Simulation summary

Crystal  Space group  System  Theory  Remark  Result
CdZn₂STe₂  Cm, #8  -  r2SCAN meta-GGA  -  volume 27.5 Å³/atom
YCuP  P63/mmc  -  r2SCAN meta-GGA  -  lattice constant a 3.900 Å; lattice constant c 7.955 Å
CaMg₅Sc₄  P4/mmm, #123  neutral magnesium vacancy (site 2 of 3), 40 atoms per supercell  GGA-PBEsol  -  density of states within about 0.4 eV of the Fermi level 1.109 states/eV per atom
Rb₂CuAuCl₂Br₄  I4/mmm, #139  -  GGA-PBEsol  -  calculated smallest direct gap 0.478 eV
Mg3Hg2ZnTe6  P3m1  -  r2SCAN meta-GGA  -  calculated widest gap near the Fermi level 0.606 eV; calculated gap between filled and empty levels 0.606 eV
LaPdIn₄  Cmcm, #63  -  PET-OMat-S (machine-learned potential)  -  lowest optical phonon at the zone centre (negative if imaginary) 43.26 cm⁻¹
Pb2SnSSe2  Imm2  (010) surface, 12.0 Å film  HSEsol  -  calculated smallest direct gap 1.458 eV
Sc₃SiC  Pm3̄m, #221  germanium replacing silicon, site fraction 1/8  GGA-PBEsol  -  substitution energy -0.31 eV
Fr₂MoAgBr₆  Fm3̄m, #225  cesium replacing francium, site fraction 1/8  GGA-PBEsol  -  substitution energy -0.15 eV
Ca₂MnPd₇P₃  I4̄m2, #119  neutral palladium vacancy (site 1 of 4), 26-atom cell, μ_i = μ_i(pure element)  MACE-MPA-0 (machine-learned potential)  -  formation energy 1.61 eV
nickel(III) fluoride  R3̄, #148  (112̄0) facet, 9.6 Å thick  HISS  doubtful: the result may owe much to the strain of another method's geometry  calculated band gap 2.49 eV
CsLi₂BiBr₆  R3̄, #148  (112̄0) facet, 10.4 Å thick  GGA-PBEsol  -  ionization potential 6.64 eV